Calculated properties

tantalum niobium indium carbide (TaNbInC) (space group P-6m2), (11-20) slab, film thickness 7.9 Å; r²SCAN; density of electronic states g(E) within roughly 0.2 eV on either side of the Fermi level: 0.656 states/eV per atom